Calculated properties

Q: What does r2SCAN meta-GGA give for Zr₉Mo₄Fe [P6₃/mmc, no. 194]?
A: The shortest Zr–Fe bond length is 2.58 Å, the Mo–Mo nearest-neighbor distance is 2.68 Å and the shortest Zr–Mo bond length is 2.93 Å.

Q: What does r2SCAN+U give for NaAc2WO6 [R-3]?
A: The Curie point is 9.1 K, the T_MF is 12 K, the Weiss temperature θ_W is 12 K, the width of the magnon spectrum is 8.0 meV, the quadratic spin-wave dispersion coefficient is 33 meV Å² and the A_exch is 0.10 pJ/m.

Task: estimate the r2SCAN+U result for MnAl₂AsO₈ [Cmmm, no. 65].
Answer: real relative permittivity (n² − k²) at 633 nm 4.3 and ε_2 at 633 nm 0.59

Q: What does r2SCAN+U give for Rb₂NiAuO₄ [Cm, no. 8]?
A: The shear elastic modulus is 15.0 GPa, the Young's modulus is 39.4 GPa, the negative ratio of transverse to axial strain is 0.31, the calculated density is 4.93 g/cm3, the bulk modulus is 23.3 GPa and the universal elastic anisotropy (A_U) is 6.8.

Q: What does r2SCAN meta-GGA give for BaPd2Ga [P63/mmc]?
A: The reflectance at 450 nm is 45 %, the reflectance at 550 nm is 43 %, the reflectance at 633 nm is 52 % and the reflectance at 650 nm is 53 %.

Task: estimate the r2SCAN meta-GGA result for Ni₂SiP [Pmmn, no. 59].
Answer: Ni 3d partial density of states at the Fermi level per eV per Ni atom 0.64, Si 3p partial density of states at the Fermi level per eV per Si atom 0.34 and P 3p partial density of states at the Fermi level per eV per P atom 0.41

Task: estimate the r2SCAN meta-GGA result for IrPd₃Al₄ [R3, no. 146].
Answer: shear elastic modulus 68.7 GPa, Young's modulus 183 GPa, negative ratio of transverse to axial strain 0.33, calculated density 8.99 g/cm3, bulk modulus 180 GPa and universal elastic anisotropy (A_U) 0.02

Task: estimate the r2SCAN meta-GGA result for Mn₂CuZn₆ [P6/mmm, no. 191].
Answer: ω_p 3.86 eV, RMS Fermi velocity 4.99 ×10⁵ m/s, electrical resistivity times electron MFP 18.1 ×10⁻¹⁶ Ω m², minimum plasma energy ħω_p 3.61 eV, largest principal value of ω_p 4.31 eV and product of resistivity and electron mean free path along the most favourable axis 15.5 ×10⁻¹⁶ Ω m²